{"formula": "slab of Si0.5Ge0.5(100)-(2×1) with each dimer atom capped by a single H and HF subsequently added at an areal density of 4.9 nm⁻²", "case": "recoil ejection of H from the surface, 1.22 nm² slab at 0 K, H launched along the outward normal from 0.91 Å below the top atom, 1 bond to substrate Ge", "xc": "r²SCAN", "hydrogen–germanium bond length to the surface before the kick [Å]": 1.53, "q_Bader of the kicked H (before the kick) [e]": -0.26}